Calculated properties

HSE06@PBE gives ordered Sn<sub>0.5</sub>Si<sub>0.5</sub>O<sub>2</sub> (Pmn2<sub>1</sub>) ((100)-plane biaxial strain: +1.5%) a calculated VBM–CBM gap of 3.65 eV.
PBE predicts that Sr<sub>2</sub>HfPbO<sub>6</sub> (Pmm2) has a calculated minimum direct band gap of 1.279 eV.
HSE06 gives Cd<sub>5</sub>HgSe<sub>6</sub> (P-3m1) a calculated VBM–CBM gap of 0.00 eV.
PET-MAD-S 1.6+D3(BJ) (machine-learned potential) gives aluminum chloride (C2/m) (ε<sub>biax</sub> = -2.25% in the (001) plane, all other strains zero) a strain energy per atom of 7.987 meV/atom and an average in-plane stress (tensile positive) of -2.719 GPa.
PBE+D3(BJ) predicts that In4S2SeTe (P3m1) has a cell parameter a of 4.030 Å, a cell parameter along the c axis of 16.66 Å, a theoretical density of 5.171 g/cm3 and a mean NN distance of 2.650 Å.
In the lab, unstrained ZnO (P63mc) shows a band gap of 3.3 eV (298 K). HSE06 predicts that B1 zinc oxide ((001)-plane biaxial strain: -0.5%) has a calculated VBM–CBM gap of 2.70 eV.
PBE gives AlScInN<sub>3</sub> (Imm2) (remark: doubtful: it includes the strain energy of another functional's geometry) a ΔE<sub>f</sub> of -0.83 eV atom⁻¹.
SevenNet-0 (machine-learned potential) predicts that ordered Hf<sub>0.2</sub>Zr<sub>0.8</sub>Se<sub>2</sub> (I4/m) has a stiffness matrix element C44 of 11.69 GPa.
PET-OMAD-S (machine-learned potential) predicts that HfZr<sub>2</sub>TaO<sub>8</sub> (P-4m2) ((100)-plane biaxial strain: -3%) has a strain energy per atom of 21.53 meV/atom and an average in-plane stress (tensile positive) of -10.82 GPa.
MACE-MPA-0 (machine-learned potential) predicts that SrHgPI (Pmm2) has a K<sub>0</sub> of 22 GPa.
PBE predicts that ordered Si<sub>0.5</sub>Sn<sub>0.5</sub> (Fm-3m) has an atomic volume of 22.6 A^3/atom.
PBE predicts that Ge4SnC3 (P3m1) (+0.5% biaxial strain in the (0001) plane) has a cell parameter a of 3.531 Å, a cell parameter along the c axis of 12.10 Å, a theoretical density of 5.659 g/cm3, a mean NN distance of 2.000 Å, a min. Sn–1NN distance of 2.190 Å and a longest Sn bond length in the first coordination shell of 2.190 Å.